Calculated properties

Formula  System  Method  Remark  Quadrupole coupling C_Q of ¹⁷O [MHz]
amorphous multicomponent oxide with In, Ga and Zn cations in a mole ratio of 1:2:1  O atom (bonded to 2 In and 1 Ga; 2.76 Å from the defect) at interstitial H (charge -1; as H on metal; nearest metals Zn at 1.7 Å, In at 2.0 Å, In at 2.6 Å, Zn at 3.0 Å and Ga at 3.1 Å)  LAK on r2SCAN geometries  such values missed their lab check; a learned potential made the glass; usually not the lowest form at this charge  4.09
amorphous InGaZnO4 (cooled at 3 K/ps)  O atom (bonded to 2 In and 1 Zn; 3.86 Å from the defect) at an O vacancy holding one H (charge -1; as H on metal; the missing O was bonded to 2 Ga and 1 Zn; nearest metals Ga at 1.6 Å, Zn at 1.7 Å, Ga at 2.1 Å, Ga at 3.1 Å and Zn at 3.5 Å)  LAK on r2SCAN geometries  such values missed their lab check; a learned potential made the glass; it may ionize in a larger cell; metals trap two of the electrons, and in HSE06 such forms are almost never as stable as charge +1  5.11